Calculations on Fe substituting for Mn in MnTe2 (space group P-3m1) (1 in 9) with rVV10 yield a N(E) within ~0.4 eV of EF of 0.704 states/eV per atom, a spin polarization around the Fermi energy of -14.02 %, a M_tot per cell of 24.77 μ_B and a max. atomic spin moment ms of 3.246 μ_B.
With r²SCAN, we obtain for Ba₂Au (space group I4/mmm) a N(E) within ~0.4 eV of EF of 0.885 states/eV per atom.
Calculations on an Al dopant on a Ga site in In₃GaBi₄ (space group P4̄3m) (sublattice concentration 1/4) with SG4 yield a N(E) within ~0.4 eV of EF of 0.430 states/eV per atom.
Calculations on Ti₃InN (space group Cmmm) with r²SCAN+SOC yield a N(E) within ~0.4 eV of EF of 0.634 states/eV per atom.
Calculations on an O dopant on a C site (site 4 of 5) in Ta₅TiC₅Si (space group Cm) (O doping level: 6.67%) with GGA-PBEsol yield a N(E) within ~0.4 eV of EF of 0.362 states/eV per atom.
With r²SCAN, we obtain for a Ca dopant on a Mg site in Mg₂NiCu₃ (space group R3̄m) (sublattice concentration 1/8) a N(E) within ~0.4 eV of EF of 0.383 states/eV per atom.
Calculations on SbAs₂Se₆ (space group C2/c) with HSEsol yield a N(E) within ~0.4 eV of EF of 0.227 states/eV per atom.
With GGA-PBEsol, we obtain for Sc3HfZr2Ir6 (space group Cmmm) a N(E) within ~0.4 eV of EF of 0.587 states/eV per atom, a G_VRH of 75.89 GPa, a polycrystalline Young's modulus (Hill) of 200.8 GPa, a largest normal-mode wavenumber at the simulation cell's Brillouin-zone center of 292.2 cm^-1, a mixing energy relative to ScHfIr₂ and ScZrIr₂ in the P4/mmm structure of 1.337 meV/atom and a Poisson's ratio (Voigt–Reuss–Hill average) of 0.323.
Calculations on a Cr dopant on a Fe site (site 3 of 6) in Fe₆PtPdNi₂ (space group P4mm) (Cr doping level: 8.33%) with MVS yield a N(E) within ~0.4 eV of EF of 0.769 states/eV per atom, a spin polarization around the Fermi energy of -43.63 %, a M_tot per cell of 40.3 μ_B and a max. atomic spin moment ms of 3.252 μ_B.
With r²SCAN, we obtain for a Cd dopant on an Au site in Au₃Cu (space group Pm3̄m) (sublattice concentration 1/24) a N(E) within ~0.4 eV of EF of 0.288 states/eV per atom.
With HSE, we obtain for Zr₃IrRhAuZn₃ (space group P3) a N(E) within ~0.4 eV of EF of 0.515 states/eV per atom.
Calculations on a Rh dopant on a Pd site (site 1 of 7) in Pd₁₄ZnAs (space group Amm2) (sublattice concentration 1/28) with r²SCAN yield a N(E) within ~0.4 eV of EF of 1.086 states/eV per atom.
Calculations on a neutral Ta antisite on the Sn site (site 2 of 2) in Ta₂Sn₂S₇Se (space group P3m1) (48-site supercell) with LDA yield a N(E) within ~0.4 eV of EF of 0.360 states/eV per atom.
With HSE, we obtain for HfZn3Ga3 (space group R-3m) a N(E) within ~0.4 eV of EF of 0.219 states/eV per atom.
With r²SCAN, we obtain for Ga substituting for Ge in Hf2GeSb (space group P63/mmc) (1 in 8) a N(E) within ~0.4 eV of EF of 0.438 states/eV per atom.
With r²SCAN, we obtain for C substituting for B (10-fold site) in Mn5B3 (space group Fmmm) (1 in 12) a N(E) within ~0.4 eV of EF of 0.471 states/eV per atom, a spin polarization around the Fermi energy of 47.00 %, a M_tot per cell of 33.05 μ_B and a max. atomic spin moment ms of 2.053 μ_B.
Calculations on Ti₈CuNi₂Pt (space group I4/mmm) with GGA-PBEsol yield a N(E) within ~0.4 eV of EF of 0.824 states/eV per atom, a G_VRH of 63.34 GPa, a polycrystalline Young's modulus (Hill) of 167.3 GPa, a largest normal-mode wavenumber at the simulation cell's Brillouin-zone center of 324.2 cm^-1, a mixing energy relative to Ti₄NiPt and Ti₄CuNi in the P4/mmm structure of -5.884 meV/atom and a Poisson's ratio (Voigt–Reuss–Hill average) of 0.321.
Calculations on a neutral Ru antisite on the Al site in RuCu₃Al₈ (space group Pm3̄m) (24-site supercell) with BEEF-vdW yield a N(E) within ~0.4 eV of EF of 0.422 states/eV per atom.
Calculations on Sc₅Si₃ (space group P6₃/mcm) with rev-vdW-DF2 yield a N(E) within ~0.4 eV of EF of 0.700 states/eV per atom.
With WC, we obtain for a neutral Sc antisite on the Sb site in Sc₄SbS₃ (space group P6₃/mmc) (48-site supercell) a N(E) within ~0.4 eV of EF of 0.551 states/eV per atom.
With TASK, we obtain for an As dopant on a Sb site in Cu₃SbSe₄ (space group P4̄3m) (sublattice concentration 1/4) a N(E) within ~0.4 eV of EF of 0.382 states/eV per atom.
Calculations on Ru substituting for Ta in L12 TaCo3 (space group Pm-3m) (1 in 8) with HSE yield a N(E) within ~0.4 eV of EF of 0.599 states/eV per atom.
With GGA-PBEsol, we obtain for a neutral vanadium vacancy defect (next to 6 C) in Ti₃V₃C₅N (space group P4/mmm) (48-site supercell) a N(E) within ~0.4 eV of EF of 0.431 states/eV per atom, a spin polarization around the Fermi energy of 1.41 % and a max. atomic spin moment ms of 0.094 μ_B.
Calculations on ScPd5S (space group P4/mmm) with r²SCAN+rVV10+SOC yield a N(E) within ~0.4 eV of EF of 0.395 states/eV per atom.
With HSE, we obtain for a neutral Ta vacancy defect (site 1 of 3) in Ta₅CN₄ (space group P6̄m2) (40-site supercell) a N(E) within ~0.4 eV of EF of 0.177 states/eV per atom.
With BEEF-vdW, we obtain for a neutral Pt antisite on the S site (site 5 of 8) in PtTiNb₂S₈ (space group P3m1) (36-site supercell) a N(E) within ~0.4 eV of EF of 0.410 states/eV per atom.
Calculations on CaTi₂O₄ (space group Cmcm) with BEEF-vdW yield a N(E) within ~0.4 eV of EF of 0.450 states/eV per atom.
Calculations on a Sb dopant on an In site (site 3 of 3) in Pt₃In₂ (space group P6₃/mmc) (sublattice concentration 1/16) with HSE yield a N(E) within ~0.4 eV of EF of 0.186 states/eV per atom.
Calculations on MgAu5Bi (space group P4/mmm) with vdW-DF-cx yield a N(E) within ~0.4 eV of EF of 0.352 states/eV per atom.
With WC, we obtain for AuCu₄In (space group F4̄3m) a N(E) within ~0.4 eV of EF of 0.335 states/eV per atom.
With OFR2, we obtain for an Ag dopant on an In site (8-fold site) in In₁₀Sn₄Bi (space group I4/m) (sublattice concentration 1/20) a N(E) within ~0.4 eV of EF of 0.383 states/eV per atom.
With r²SCAN+SOC, we obtain for a Nb dopant on a Zr site (site 1 of 2) in Hf₄Zr₃Ti (space group Pmn2₁) (sublattice concentration 1/12) a N(E) within ~0.4 eV of EF of 0.997 states/eV per atom.